| crystal | symmetry | theory | mean distance from the Rh site to its 6 nearest neighbours [Å] |
|---|---|---|---|
| RhInO4 | P21/c, #14 | DFT (r2SCAN) | 1.950 |